fluorinated bixbyite In₂O₃(111), with 3.4 bridging F per nm², after replacing 1.1 O per nm² by 2 F each, removal of one surface atom as InF3(g), 1.78 nm² surface cell / r2SCAN+rVV10 (remark: not checked against measurements; an upper bound) / removal energy (at the easiest site found, with any ligands taken from the surface): 6.13 eV
initially bare InP(110), after adsorbing 12.2 H per nm², removal of one surface atom as InH2(g), 1.47 nm² cell / RPBE//r2SCAN+rVV10 (remark: not checked against measurements; a rebuilt layer, which a real surface needn't reach; an upper bound) / removal energy (at the easiest site found, with any ligands taken from the surface): 2.88 eV